DFT results

HSE06 hybrid DFT run on PtTiSO₃ in Cm, No. 8 (remark: doubtful: it includes the strain energy of another functional's geometry) finished: mixing energy relative to TiPtO₄ and TiPtS₄ in the I41md structure = 157.0 meV atom⁻¹